{"compound": "HfZrO4 (HZO)", "space_group": "P-1, triclinic", "system": "B_Hf defect, alloy with an ordered atomic arrangement", "method": "r2SCAN", "Bader charge of the B atom in charge state +3 [e]": 2.42, "Bader charge of the B atom in charge state -1 [e]": 2.42}
{"compound": "beta-silicon nitride", "system": "B_i defect", "method": "r2SCAN", "remark": "the guest may have taken a host atom's site", "Bader charge of the B atom in charge state +1 [e]": 2.24, "Bader charge of the B atom in charge state 0 [e]": 2.26}
{"compound": "trigonal yttrium oxyfluoride", "system": "B_i defect", "method": "r2SCAN", "Bader charge of the B atom in charge state +3 [e]": 2.37, "Bader charge of the B atom in charge state +1 [e]": 0.97, "Bader charge of the B atom in charge state 0 [e]": 0.52, "Bader charge of the B atom in charge state -1 [e]": -0.20, "Bader charge of the B atom in charge state -2 [e]": -0.61, "Bader charge of the B atom in charge state -3 [e]": -1.01}
{"compound": "H-covered GaN(0001) surface with (2×2) periodicity and N adatoms", "system": "neutral B atom on Ga's site, cell cross-section 1.05 nm² parallel to the surface", "method": "r2SCAN+rVV10", "remark": "includes a rearrangement of the surface; the dopant has lost some of that site's bonds", "Bader charge of the B atom (in the top atomic layer (a site that bears an adatom)) [e]": 2.25}
{"compound": "monoclinic arsenic triselenide", "system": "B_Se defect, 4e position, CN = 2 (As), average neighbour distance 2.41 Å", "method": "r2SCAN+rVV10", "Bader charge of the B atom in charge state +1 [e]": 0.33, "Bader charge of the B atom in charge state -1 [e]": 0.23}
{"compound": "bixbyite dysprosium oxide", "system": "B_i defect", "method": "r2SCAN", "remark": "this charge state isn't settled", "Bader charge of the B atom in charge state +3 [e]": 2.39, "Bader charge of the B atom in charge state +1 [e]": 1.02, "Bader charge of the B atom in charge state 0 [e]": 0.54, "Bader charge of the B atom in charge state -1 [e]": 0.05}
{"compound": "In3AlAs4", "space_group": "P-43m, cubic", "system": "B_i defect, alloy with an ordered atomic arrangement", "method": "r2SCAN+rVV10", "Bader charge of the B atom in charge state +3 [e]": 0.15, "Bader charge of the B atom in charge state +1 [e]": -0.55}
{"compound": "C", "space_group": "Fd-3m", "system": "interstitial B", "method": "r2SCAN", "remark": "the guest may have taken a host atom's site; this charge state isn't settled", "Bader charge of the B atom in charge state 0 [e]": 1.95, "Bader charge of the B atom in charge state -1 [e]": 1.98, "Bader charge of the B atom in charge state -2 [e]": 2.01}